DFT results

We ran DFT (PBEsol) on In2Se (space group P63/mmc) (at 4 GPa) and found that its volume is 24.0 Å³/atom.